{"compound": "Zn4SeS3", "space_group": "No. 215", "system": "Zn-site Pt, ordered alloy", "method": "DD-RSH-CAM", "emission width at 300 K (hole capture at charge -1) [eV]": 0.45}
{"compound": "zinc-blende boron monophosphide", "system": "B-site Mn", "method": "DD-RSH-CAM", "remark": "this method missed its lab check on levels", "emission width at 300 K (hole capture at charge -1) [eV]": 0.23}
{"compound": "InAl3P4", "space_group": "P-43m", "system": "Mg on Al's site, an ordered alloy", "method": "DD-RSH-CAM", "remark": "not converged with the cell's size; this method missed its lab check on levels", "emission width at 300 K (electron capture at charge 0) [eV]": 0.26}
{"compound": "HfZrO4 (hafnium zirconate)", "space_group": "No. 2", "system": "Hf-site Fe, ordered alloy", "method": "DD-RSH-CAM", "remark": "this method missed its lab check on levels", "emission width at 300 K (hole capture at charge -2) [eV]": 0.70}
{"compound": "ceria (CeO2)", "space_group": "Fm-3m", "system": "interstitial Pd", "method": "DD-RSH-CAM", "remark": "a lower state may be missing; this method missed its lab check on levels", "emission width at 300 K (hole capture at charge +1) [eV]": 0.74}
{"compound": "rhombohedral BaTiO3", "space_group": "R3m", "system": "Pt on Ti's site", "method": "DD-RSH-CAM", "emission width at 300 K (hole capture at charge -1) [eV]": 0.82}
{"compound": "MgZnO2", "space_group": "Pmc21", "system": "interstitial Ni, an ordered alloy", "method": "DD-RSH-CAM", "remark": "a lower state may be missing; this method missed its lab check on levels", "emission width at 300 K (hole capture at charge +1) [eV]": 0.82}
{"compound": "YAl3N4", "space_group": "No. 8", "system": "Al-site Pb, ordered compound, not a random alloy, Wyckoff site 2a, 4 × N at d_avg = 1.96 Å", "method": "DD-RSH-CAM", "remark": "a charge may not be stable; this method missed its lab check on levels", "emission width at 300 K (hole capture at charge 0) [eV]": 0.60}
{"compound": "MgZnSe2", "space_group": "P-4m2", "system": "P on Zn's site, an ordered alloy", "method": "DD-RSH-CAM", "emission width at 300 K (hole capture at charge 0) [eV]": 0.54}